First-principles data

Formula & Space group & Case & observed & Theory & Remark & Result \\
\hline
InAu & P6$_{3}$/mmc, hexagonal & - & - & DFT (LDA) & - & mean density of states in a window of roughly ±0.2 eV centred on E$_{F}$ 0.410 states/eV per atom; mean Fermi speed 10.19 10⁵ m/s \\
ScZrIn6 & P4/mmm & - & - & MGGAC & - & mean density of states in a window of roughly ±0.2 eV centred on E$_{F}$ 0.379 states/eV per atom \\
Rh$_{2}$SrB$_{2}$N & I4/mmm, tetragonal & pressure: 2.5 GPa & - & optPBE-vdW & - & mean density of states in a window of roughly ±0.2 eV centred on E$_{F}$ 0.253 states/eV per atom \\
ZnCuZrMg & F-43m, cubic & - & - & DFT-PBEsol & - & mean density of states in a window of roughly ±0.2 eV centred on E$_{F}$ 0.410 states/eV per atom; mean Fermi speed 5.988 10⁵ m/s; arithmetic mean of the Voigt and Reuss shear moduli 53.31 GPa; aggregate Young's modulus Y (VRH) 136.2 GPa; elastic constant C$_{11}$ 145.8 GPa; elastic constant C$_{12}$ 80.04 GPa \\
GaTa$_{2}$C MAX phase & - & under biaxial strain of +1.2% in the (0001) plane & - & r2SCAN+rVV10 & - & mean density of states in a window of roughly ±0.2 eV centred on E$_{F}$ 0.379 states/eV per atom; E(ε) − E(0) 3.952 meV/atom; mean biaxial stress (tension positive) 3.573 GPa \\
RhNiCu2 & Fm-3m & - & - & hybrid DFT (HSE06) & - & mean density of states in a window of roughly ±0.2 eV centred on E$_{F}$ 0.525 states/eV per atom; spin polarization P close to the Fermi level -53.57 %; maximum site-projected spin moment 1.306 μB \\
Zn$_{4}$LaSi$_{3}$ & P4/mmm, tetragonal & - & - & AM05 & - & mean density of states in a window of roughly ±0.2 eV centred on E$_{F}$ 0.237 states/eV per atom \\
NbF$_{4}$ & I4/mmm, tetragonal & -2% [100] uniaxial strain & - & rVV10 & - & mean density of states in a window of roughly ±0.2 eV centred on E$_{F}$ 0.667 states/eV per atom; E(ε) − E(0) 5.113 meV/atom; σ (uniaxial, tension positive) -6.254 GPa \\
IrDySi$_{3}$ & I4mm, tetragonal & - & ordered moment = 8.7 μB (for Dy, average moment, incommensurate modulated structure, 161Dy Mossbauer) & DFT (r2SCAN) & - & mean density of states in a window of roughly ±0.2 eV centred on E$_{F}$ 0.606 states/eV per atom; spin polarization P close to the Fermi level -60.67 %; maximum site-projected spin moment 4.622 μB \\
CuHfSi$_{2}$ & P4/nmm, tetragonal & under biaxial strain of -1.2% in the (001) plane & - & WC & - & mean density of states in a window of roughly ±0.2 eV centred on E$_{F}$ 0.370 states/eV per atom \\
Al$_{2}$GaAg$_{2}$ & P-3m1, trigonal & with the lattice vectors of Pd$_{2}$GaAl$_{2}$ & - & hybrid DFT (HSE06) & - & mean density of states in a window of roughly ±0.2 eV centred on E$_{F}$ 0.241 states/eV per atom \\
orthorhombic PdSi & - & under biaxial strain of -1.2% in the (100) plane & - & hybrid DFT (HSE06) & - & mean density of states in a window of roughly ±0.2 eV centred on E$_{F}$ 0.202 states/eV per atom; mean biaxial stress (tension positive) -3.837 GPa \\
InRu$_{3}$Y$_{4}$ & P4/mmm, tetragonal & - & - & DFT (LDA) & - & mean density of states in a window of roughly ±0.2 eV centred on E$_{F}$ 0.569 states/eV per atom \\
Zn$_{2}$Au$_{2}$La & I4/mmm, tetragonal & +1% [001] uniaxial strain & - & vdW-DF-cx & - & mean density of states in a window of roughly ±0.2 eV centred on E$_{F}$ 0.554 states/eV per atom \\
TiMoAl4 & Amm2 & - & - & hybrid DFT (HSE06) & - & mean density of states in a window of roughly ±0.2 eV centred on E$_{F}$ 0.291 states/eV per atom \\
SnPdTi$_{6}$ & Pm-3, cubic & - & - & vdW-DF & doubtful: the average over energy may be far from the value at the Fermi level itself, and can even change the other way & mean density of states in a window of roughly ±0.2 eV centred on E$_{F}$ 1.190 states/eV per atom \\